Q: What does HSE06 ΔSCF on r2SCAN geometries give for a Ga atom (with a share of the trapped electrons; neighbours O at 1.90, 1.95 and 2.02 Å; nearest metal Ga at 2.48 Å; 2.84 Å from the defect) at interstitial H (charge -1; as a hydroxyl; nearest metals Ga at 2.5 Å, Ga at 2.6 Å, Ga at 2.6 Å, Ga at 2.7 Å and Ga at 2.8 Å) in Ga-Zn-O in the amorphous phase (Ga:Zn at. ratio 5:1) (remark: not checked against measurements; a learned potential made the glass; metals trap two of the electrons, and in HSE06 such forms are almost never as stable as charge +1; without the cell's charged background, about 0.2 eV higher per unit of positive charge)?
A: The ΔBE(Ga 2p) relative to the Ga mean in the defect-free film is -0.63 eV.